DFT results

Q: What does r²SCAN+rVV10 give for tetrakis(ethylmethylamido)hafnium adsorbed on a full inhibitor layer of butanethiol (bound by BuSH → C4H9S* + ½ H2; 6.1 per nm²) on bare Cu(111) surface (1.48 nm² supercell)?
A: The nearest molecule-to-inhibitor H-H distance is 2.29 Å, the z-position of the precursor Hf relative to the top heavy atom of the undisturbed layer is 4.6 Å and the net Bader charge on the adsorbed molecule is 0.00 e.

Q: What does DFT (r2SCAN) give for an O atom (bonded to 3 In; 2.74 Å from the defect) at interstitial H (charge -1; as H on metal; nearest metals In at 1.8 Å, In at 1.9 Å, Zn at 2.8 Å, Zn at 3.0 Å and Zn at 3.3 Å) in a-InGaZnO₄ (low density, 5.24 g/cc) (remark: not checked against measurements; a learned potential made the glass; usually not the lowest form at this charge; includes a lasting rearrangement of the glass; without the cell's charged background, about 0.2 eV higher per unit of positive charge; with the core hole its sign may differ)?
A: The initial-state O 1s core-level shift (CLS) from the mean O binding energy in the defect-free film is -0.22 eV and the O 1s BE shift (initial state only, same atom, defective minus pristine) is 0.25 eV.

Q: What does r²SCAN+rVV10 give for the etch step (*Si)Si(OH)3 + H2O(g) + H2O(g) → *SiH + H2O(g) + Si(OH)4(g) (H2O breaking the last Si-Si back bond, with a second H2O as the proton's relay; once the site has reacted with 2 H2O) on H-terminated Si₀.₅Ge₀.₅(100)-(2×1) with one H per dimer atom (Si site with initial bond lengths Si–O 1.63, 1.64, 1.65 Å and Si–Si 2.36 Å, 2.36 Å bond cleaved, 1.22 nm² cell) (remark: not checked against measurements; may include the relief of strain in an etched pit; one random arrangement of the alloy)?
A: The ΣE(isolated products) − ΣE(isolated reactants) is -1.14 eV, the reaction energy ΔEr (free reactants to adsorbed products, desorption excluded) is -1.94 eV and the energy to remove the two co-adsorbed product molecules to the gas phase is 0.80 eV.

Task: estimate the r²SCAN+rVV10//rev-vdW-DF2 result for SiOC(CH3)(CHC(CH3)(O)) adsorbed on Ru/Si-terminated CsCl-type RuSi(110) (remark: the same calculation in rev-vdW-DF2 missed its lab check).
Answer: formation energy referenced to gas-phase CH₄, H₂O, SiH₄ and H₂ 4.63 eV

Q: What does DFT (r2SCAN) give for an O atom (bonded to 2 In and 2 Zn; 3.26 Å from the defect) at an O vacancy holding two H (charge 0; as two H on metals; the missing O was bonded to 2 In and 1 Ga; nearest metals Ga at 1.8 Å, In at 2.1 Å, Zn at 3.0 Å, In at 3.2 Å and Zn at 3.4 Å) in amorphous In-Ga-Zn-O (In:Ga:Zn = 5:1:6) (remark: not checked against measurements; a learned potential made the glass; includes a lasting rearrangement of the glass; with the core hole its sign may differ)?
A: The initial-state O 1s core-level shift (CLS) from the mean O binding energy in the defect-free film is -0.24 eV and the O 1s BE shift (initial state only, same atom, defective minus pristine) is -0.27 eV.

Q: What does DFT (r2SCAN) give for a Ga atom (bonded to 5 O at 1.85 to 2.14 Å) in amorphous In-Ga-Zn-O (In:Ga:Zn = 1:1:2) (undefected host, quenched structure no. 5) (remark: such values missed their lab check; a learned potential made the glass)?
A: The NQCC C_Q for Ga-71 is -19.9 MHz and the asymmetry parameter η of the electric field gradient tensor is 0.61.

Q: What does r²SCAN+rVV10 give for the reaction Si-O + HF → Si-F + H-O of one molecule with one Si-O bond in glassy phosphosilicate network of composition Si₃₂P₄O₇₄ with 0.125 P atoms per Si (in the activated complex for reaction at Si in 4-fold O coordination, cleaving a typical 1.61 Å bond to O that links 2 Si at an angle of 162°) (remark: the glass is a bond-switching model; a higher saddle may lie on the way)?
A: The distance between the attacked Si and the leaving O is 1.83 Å, the r(Si_attacked–F_molecule) is 1.85 Å, the internuclear distance r from the transferred H to the F of the attacking molecule is 1.47 Å and the internuclear distance r from the migrating H to the leaving-group O is 1.02 Å.

Q: What does r²SCAN + spin-orbit coupling + Boltzmann transport with a constant mean free path give for NbVP (space group Pnma) (r2SCAN structure, axes b < a < c) (remark: the same calculation in r2SCAN missed its lab check)?
A: The low-field ordinary Hall constant at 295 K for a field applied along the a direction (positive if hole-like) is -2.66 ×10⁻¹⁰ m³/C, the low-field ordinary Hall constant at 295 K for a field applied along the b direction (positive if hole-like) is -1.10 ×10⁻¹⁰ m³/C, the ordinary Hall coefficient R0 in the low-field limit (T = 295 K, H ∥ c, negative for electrons) is -1.17 ×10⁻¹⁰ m³/C and the direction-averaged ordinary low-field Hall coefficient RH at 295 K (negative for electrons) is -1.64 ×10⁻¹⁰ m³/C.

Q: What does ωB97M-V//ωB97X-D3(BJ) give for gaseous IrCp⁻ (quartet, anion of: (cyclopentadienyl)iridium)?
A: The electronic energy of the doublet relative to the quartet is 0.59 eV.

Q: What does DLPNO-CCSD(T)/CBS//B3LYP-D4 plus ωB97M-V/SMD solvation give for aqueous acid attack by H₃O⁺ on cluster-modeled low-k organosilicate (Si(CH₃)(OH)₂-OSiH₃) with hydrolytic Si-O bond rupture (3 additional explicit H₂O, etchant at 1 mol L⁻¹, associative reaction path) (remark: this method missed its lab check; probably too high, as the hydronium must stay beside the bond)?
A: The relative Gibbs energy of the pre-reactive complex (25 °C, separated reactants as zero) is 33.5 kJ/mol, the ΔG_TS1 vs. isolated reactants (Si–O bond making plus 2 H transfers, T = 25 °C) is 92.5 kJ/mol, the Gibbs energy of the addition intermediate at 25 °C measured from the isolated reactants is 90.9 kJ/mol, the Gibbs free energy of TS2 (Si–O bond cleavage with H transfer) relative to the separated reactants at 25 °C is 94.6 kJ/mol and the Gibbs free energy change from the separated reactants to the product complex at 25 °C is 47.7 kJ/mol.

Q: What does LAK on r²SCAN geometries give for an O atom (bonded to 1 In and 2 Zn; 3.74 Å from the defect) at interstitial H (charge -1; as a hydroxyl; nearest metals Zn at 2.5 Å, Zn at 2.5 Å, In at 2.5 Å, Zn at 2.6 Å and Zn at 2.8 Å) in amorphous In-Zn mixed oxide with a molar In-to-Zn ratio of 1:2 (remark: such values missed their lab check; a learned potential made the glass; metals trap two of the electrons, and in HSE06 such forms are almost never as stable as charge +1)?
A: The ¹⁷O quadrupolar coupling constant C_Q is 3.20 MHz.

Q: What does PBEsol on r²SCAN+rVV10 geometries give for Sc in place of Hf at the 180° domain wall on (010) in polar orthorhombic (Pca21) HfO2 (with the tetragonal pattern reversed and the polar layers in register, which is locally Pbca, charge -1, defect at (0, 0, 0) of the non-polar parent's cell, one defect per 53 Å² of wall, wall moving with oxygen crossing the cation plane) (remark: not checked against measurements)?
A: The activation energy for motion of an equal area of pristine domain wall is 0.806 eV.

Task: estimate the a mean-field microkinetic model on RPBE//rev-vdW-DF2 (worse than guessing on published processes) result for thermal ALD of Ni2Si on Ni-terminated δ-Ni2Si(100) (axes b < a < c) from NiCp2, then SiHCl3, then H2 (doses: 10 Pa for 2 s then 100 Pa for 10 s then 100 Pa for 10 s, with 5 s purges) (remark: this model missed its lab check; the model has no sink for the precursor's carbon, so any that stays limits growth; some by-products' volatility is assumed; etching; that may be false, as this functional puts deposition too far uphill; etching may be this functional's error).
Answer: net growth per cycle (GPC) of Ni at 300 °C -1.1 atoms/nm² and net growth per cycle (GPC) of Si at 300 °C -0.54 atoms/nm²

Task: estimate the ωB97M-V//r²SCAN+rVV10 result for SiH4 adsorbed on β-Si3N4(0001) with 6.0 OH and 6.0 NH per nm² (coverage 0.67 per nm², intact) (remark: not checked against measurements; the surface is metastable, as it has a lower form).
Answer: adsorption energy, defined as E(adsorbate/surface) − E(surface) − E(free adsorbate) -0.32 eV

Task: estimate the r²SCAN + transition-state theory with a kT/h prefactor result for oxygen vacancy (V_O) close to the interface between amorphous HfO₂ and amorphous InGa₃Zn₂O₈ (2.5 Å into the amorphous InGa3Zn2O8 from interface 1, total charge 0, reaction: the O vacancy + H2 → 2 H on its cations) (remark: one path at one site in one model; not checked against measurements).
Answer: log10 of the forward rate constant (s⁻¹) from the ZPE-corrected barrier at 125 °C -4.7, log10 of the forward rate constant (s⁻¹) from the ZPE-corrected barrier at 400 °C 2.7, log10 of the backward rate constant in s⁻¹, including ZPE correction, at 125 °C -4.2 and log10 of the backward rate constant in s⁻¹, including ZPE correction, at 400 °C 3.0

Task: estimate the harmonic transition-state theory on rev-vdW-DF2 result for the reaction Ir(acac)* + H* → Ir* + Hacac* on Ir(211) (Hacac: acetylacetone (enol), acac: acetylacetonate) (remark: this method missed its lab check on barriers; a much lower path may exist; DFT didn't follow the whole path).
Answer: log10 k_fwd (s⁻¹ per site, unit coverages) at 200 °C 0.5, log10 k_fwd (s⁻¹ per site, unit coverages) at 300 °C 2.7, log10 k_fwd (s⁻¹ per site, unit coverages) at 400 °C 4.3 and log10(k_rev/s⁻¹) at 300 °C, per site at unit coverages 7.8

Q: What does r²SCAN+rVV10 give for free-standing α-Al₂O₃ in the corundum structure (R3̄c, (0001) slab, thickness = 8 cation layers) (indices for (a, b, c) = (4.8, 4.8, 13.0) Å, 3 H₂O(ads) per 20 Å² on each side) (remark: not checked against measurements)?
A: The mean d(M–O_3c) at the surface is 1.85 Å, the average Bader charge of 3-fold coordinated surface O is -1.63 e, the average metal–OH bond length of surface μ_1-OH is 1.93 Å, the avg. OH Bader charge (at the surface, bound to 1 cation) is -0.78 e, the average metal–OH bond length of surface μ_3-OH is 1.96 Å and the ⟨q_Bader⟩ of μ_3-OH at the surface is -0.88 e.

Task: estimate the DFT (r2SCAN) result for hafnium-site antimony (Sb_Hf) in ordered Hf₀.₅Zr₀.₅O₂ (space group P2₁) (atomically ordered alloy).
Answer: Sb–O nearest-neighbour bond length for charge +1 1.97 Å and Sb dopant offset from the lattice site at q = +1 0.10 Å

Task: estimate the r²SCAN+rVV10 on rescaled rev-vdW-DF2 geometries result for Co/Si-terminated CoSi(100) with one Co atom 3.0 Å below the surface replaced by As (remark: the same calculation in rev-vdW-DF2 missed its lab check on pure metals; the slab may have a lower magnetic state; metastable, as a structure with a displaced host atom lies over 1 eV lower).
Answer: seg. energy (ref. like site at depth 4.3 Å, negative favors this site) -0.97 eV

Task: estimate the r²SCAN+rVV10 result for tricarbonyl(trimethylenemethane)ruthenium adsorbed on a full inhibitor layer of aniline (bound by aniline + OH* → C6H6N* + H2O; 2.7 per nm²), less one molecule per cell, on amorphous TiO₂ film surface with an areal OH density of 4.1/nm² (1.46 nm² supercell) (remark: one patch of a glass that a learned potential made).
Answer: nearest-neighbor distance from the molecule's O to inhibitor H 2.25 Å, z-position of the precursor Ru relative to the top heavy atom of the undisturbed layer 0.0 Å and net Bader charge on the adsorbed molecule -0.02 e

Q: What does hybrid DFT (HSE06) give for the ruthenium interstitial (Ruᵢ) in monoclinic HfO₂ (space group P2₁/c) (spin magnetic moments of 2 and 1 μB in charge states +2 and +1, respectively) (remark: the spin is unsure; the host also self-traps holes; such values missed their lab check)?
A: The 0 K emission peak width (FWHM) for capture of a VBM hole by the +1 charge state is 0.51 eV.

Q: What does r²SCAN-D4/SMD//B3LYP-D4 give for acid hydrolysis of the Ti–O bond in the TiO₂ cluster model Ti(OH)₃-OTi(OH)₃ by aqueous H₃O⁺ (reactants plus 3 explicit H2O, etchant conc. 1 M, hydrolysis route) (remark: this method missed its lab check; the change with temperature is unreliable; the metal has fewer neighbors than in many solids, so may react far more easily than its film; the metal may hold too few waters; ωB97M-V's barriers on metals are below measured ones; forms with a further bridge, which can be much lower, were left out)?
A: The base-10 logarithm of the per-bond Eyring rate in s⁻¹ at 80 °C and an etchant concentration of 1 mol L⁻¹ is 5.4 and the base-10 logarithm of the per-bond Eyring rate in s⁻¹ at 160 °C and an etchant concentration of 1 mol L⁻¹ is 4.5.

Q: What does HSE06 on r²SCAN+rVV10 geometries give for ZrO₂ in the polar orthorhombic Pca2_1 structure with Y replacing 6.25% of the cations and O vacancies on 1.56% (compensating) and 3.12% (uncompensated) of the O sites (cell relaxed to zero stress, single Zr₃₀Y₂O₆₁ SQS, all units switched together through Pbcm, oxygen penetrating the cation planes) (remark: not checked against measurements)?
A: The polarization reversal barrier is 160.7 meV per formula unit.

Task: estimate the PBEsol + a wind-force scattering model result for the jump of one matrix aluminum atom into an adjacent vacant aluminum site in ReAl₆ (space group Cmcm) (2.51 Å hop between equivalent Al(8f) sites, fractional vector (0, -0.26, -0.2)) (remark: the same calculation in r2SCAN missed its lab check; the calculated sign isn't robust; its sign is often wrong in transition metals).
Answer: electron-wind coefficient K = Z*_wind ρ for current along the jump (negative for a push along the electron flow) -14 μΩ-cm